Simulation summary

Task: estimate the r2SCAN+rVV10 result for YRhO3 [Pnma].
Answer: net magnetic moment 0.00 μB per atom

Q: What does r2SCAN+rVV10 give for beta′-As2Te3 [P21/m]?
A: The net magnetic moment is 0.00 μB per atom.